gaseous InH3, name: indium trihydride; binary-encounter-Bethe (BEB) theory on G0W0 levels//ωB97X-D3(BJ) (remark: not checked against measurements); total electron-impact ionization cross section at 100 eV 5.58 Å²; total electron-impact ionization cross section at 200 eV 4.52 Å²; total electron-impact ionization cross section at 500 eV 2.78 Å²; total electron-impact ionization cross section at 1000 eV 1.73 Å²
gaseous SbF2Cl, name: chlorodifluoroantimony; binary-encounter-Bethe (BEB) theory on G0W0 levels//ωB97X-D3(BJ) (remark: not checked against measurements); total electron-impact ionization cross section at 100 eV 9.08 Å²; total electron-impact ionization cross section at 200 eV 7.55 Å²; total electron-impact ionization cross section at 500 eV 4.61 Å²; total electron-impact ionization cross section at 1000 eV 2.84 Å²
gaseous MoO2I2, name: diiododioxomolybdenum; binary-encounter-Bethe (BEB) theory on G0W0 levels//ωB97X-D3(BJ) (remark: not checked against measurements); total electron-impact ionization cross section at 100 eV 16.5 Å²; total electron-impact ionization cross section at 200 eV 12.9 Å²; total electron-impact ionization cross section at 500 eV 7.52 Å²; total electron-impact ionization cross section at 1000 eV 4.55 Å²
gaseous Mg(OH)2, name: dihydroxomagnesium; binary-encounter-Bethe (BEB) theory on G0W0 levels//ωB97X-D3(BJ) (remark: not checked against measurements); total electron-impact ionization cross section at 100 eV 6.81 Å²; total electron-impact ionization cross section at 200 eV 5.60 Å²; total electron-impact ionization cross section at 500 eV 3.39 Å²; total electron-impact ionization cross section at 1000 eV 2.08 Å²